{"compound": "SrCaSc4O8", "space_group": "Amm2", "system": "on the lattice of SrCaY4O8", "method": "r²SCAN", "calculated Eg (direct) [eV]": 3.553}
{"compound": "C2H8NO2P", "space_group": "P21/c", "method": "HISS", "calculated Eg (direct) [eV]": 7.987, "harmonic mean of the directional hole effective masses [m₀]": 1.810}
{"compound": "hexagonal MgCdZnSe₃", "space_group": "No. 186", "method": "HSE", "calculated Eg (direct) [eV]": 2.131, "optical transition energy (median) [eV]": 6.686}
{"compound": "AsS2", "space_group": "C2/m", "system": "-1% uniaxial strain along [010]", "method": "GW (G0W0@r2SCAN)", "calculated Eg (direct) [eV]": 2.144}
{"compound": "kyanite (Al₂SiO₅)", "system": "+1% biaxial strain in the (001) plane", "method": "HSE", "remark": "doubtful: a label or description may not fit the structure that was computed", "calculated Eg (direct) [eV]": 7.675, "lab value": "unstrained Al2SiO5 (kyanite, P-1): band gap = 9.4 eV (300 K, normal-incidence specular reflectance)"}
{"compound": "monoclinic ruthenium tetroxide", "space_group": "No. 15", "method": "HSE06+D3", "calculated Eg (direct) [eV]": 3.928}
{"compound": "monoclinic GeIBr", "space_group": "No. 12", "method": "DD-PBE0", "calculated Eg (direct) [eV]": 2.836}
{"compound": "monoclinic C₅H₅F₃GaN", "space_group": "No. 14", "method": "HSE06+D3(BJ)", "calculated Eg (direct) [eV]": 4.788, "Hill shear modulus [GPa]": 4.04, "Young's modulus E in the Hill approximation [GPa]": 10.92, "Voigt-Reuss-Hill Poisson ratio ν_VRH": 0.351}
{"compound": "trigonal RaTiSeO₆", "space_group": "No. 149", "system": "at 6 GPa", "method": "HSE", "calculated Eg (direct) [eV]": 3.379}
{"compound": "orthorhombic aluminum monoselenide", "space_group": "No. 58", "method": "HSE", "calculated Eg (direct) [eV]": 2.460, "optical transition energy (median) [eV]": 5.662}
{"compound": "monoclinic C₅H₁₃Cl₃N₂Cd", "space_group": "No. 4", "method": "HSE06+D3", "calculated Eg (direct) [eV]": 5.927, "harmonic mean of the directional hole effective masses [m₀]": 3.170}
{"compound": "trigonal Sb₃TeS₂", "space_group": "No. 164", "method": "rev-vdW-DF2", "remark": "doubtful: the gap is so narrow that the bands may be crossed or inverted", "calculated Eg (direct) [eV]": 0.134}
{"compound": "triclinic Ir₈Te₅S₇", "space_group": "No. 1", "system": "+2.4% biaxial strain in the (001) plane, other dimensions held", "method": "HSE", "remark": "doubtful", "calculated Eg (direct) [eV]": 0.520, "optical transition energy (median) [eV]": 2.802}
{"compound": "TlSnSbBr6", "space_group": "P312", "system": "-1.2% biaxial strain in the (0001) plane", "method": "TASK", "calculated Eg (direct) [eV]": 3.255}
{"compound": "rhombohedral Cd₂Pb₃S₃Se₂", "space_group": "No. 166", "method": "HSE", "calculated Eg (direct) [eV]": 1.304, "optical transition energy (median) [eV]": 3.791}
{"compound": "trigonal SrSbAsO₆", "space_group": "No. 162", "method": "AM05", "calculated Eg (direct) [eV]": 3.037}
{"compound": "tetragonal AgGeSeF", "space_group": "No. 129", "method": "LC-ωPBE", "calculated Eg (direct) [eV]": 6.408}
{"compound": "tetragonal CsNaBr₂", "space_group": "No. 129", "system": "+0.75% biaxial strain in the (001) plane", "method": "HSE", "calculated Eg (direct) [eV]": 5.213, "energy relative to the unstrained structure [meV atom⁻¹]": 0.350, "mean in-plane stress σ∥ (positive = tensile) [GPa]": 0.233}
{"compound": "Sc2C3N6", "space_group": "R-3c", "system": "at 2.5 GPa", "method": "M06-HF", "calculated Eg (direct) [eV]": 10.79}
{"compound": "tetragonal carbon dioxide", "space_group": "No. 136", "system": "at 2 GPa", "method": "r2SCAN0", "calculated Eg (direct) [eV]": 10.15}
{"compound": "AlAsSSe3", "space_group": "P1", "system": "on the lattice of AlPSSe3", "method": "HSE", "calculated Eg (direct) [eV]": 2.082}
{"compound": "monoclinic LiPS", "space_group": "No. 11", "method": "r2SCAN+rVV10", "remark": "doubtful: it relaxed to a cell whose proportions differ from the given one's by over 8%", "calculated Eg (direct) [eV]": 0.161}
{"compound": "orthorhombic GeBi₂S₂Te₂", "space_group": "No. 25", "system": "at 0.5 GPa", "method": "r²SCAN", "remark": "doubtful: the gap is so narrow that the bands may be crossed or inverted", "calculated Eg (direct) [eV]": 0.122}
{"compound": "BaLa2Nb2O9", "space_group": "I4/mmm", "system": "+1% uniaxial strain along [100], other dimensions held", "method": "GGA-PBEsol", "calculated Eg (direct) [eV]": 1.675}
{"compound": "tetragonal Ag₄Y₃SbO₄S₄", "space_group": "No. 107", "method": "vdW-DF-cx", "calculated Eg (direct) [eV]": 1.654}
{"compound": "triclinic iodine trichloride", "space_group": "No. 2", "method": "r2SCAN+D3(BJ)", "calculated Eg (direct) [eV]": 1.885}
{"compound": "monoclinic BaCaGeS₄", "space_group": "No. 11", "system": "-2% uniaxial strain along [100]", "method": "vdW-DF3-opt2", "calculated Eg (direct) [eV]": 2.530}
{"compound": "trigonal BaAl₂Zr₂O₈", "space_group": "No. 147", "method": "evGW0@PBEsol", "calculated Eg (direct) [eV]": 6.573}
{"compound": "orthorhombic Mg₃CdF₈", "space_group": "No. 65", "system": "-1.5% biaxial strain in the (100) plane", "method": "GGA-PBEsol", "calculated Eg (direct) [eV]": 5.273}
{"compound": "rhombohedral MgPb₃S₂Se₂", "space_group": "No. 166", "method": "B1WC", "calculated Eg (direct) [eV]": 1.150}
{"compound": "rhombohedral GeSi₅", "space_group": "No. 155", "method": "GLLB-SC", "calculated Eg (direct) [eV]": 1.329}
{"compound": "tetragonal TiGeO₄", "space_group": "No. 119", "system": "on the lattice of TiVO4", "method": "HSE", "calculated Eg (direct) [eV]": 4.253}